Simulation summary

compound & space group & case & theory & isotropic ¹⁴N hyperfine coupling a [MHz] & axial ¹⁴N hyperfine coupling b (A∥ = a + 2b) [MHz] & quadrupole coupling eQVzz/h of ¹⁴N [MHz] & net spin on the atom (in its Voronoi cell) [electrons] \\
\hline
boron nitride & F$\bar{4}$3m, #216 & ($\mathrm{C_{B}}$–$\mathrm{O_{N}}$) defect complex, charge -1, spin 1/2, about Cs symmetry, nucleus: N with 4 B at 1.52 to 1.57 Å, 3.53 Å from the atom with the most spin, mean of 2 alike & PBEsol on HSE06 geometries & 8.00 & 0.42 & -0.38 & 0.008 \\
wurtzite GaN & P63mc & Li on Ga's site next to interstitial F, charge -2, spin 1/2, about Cs symmetry, nucleus: N with 4 Ga at 1.93 to 1.97 Å, 2.76 Å from the atom with the most spin & PBEsol on HSE06 geometries & 11.8 & 4.19 & 0.12 & 0.080 \\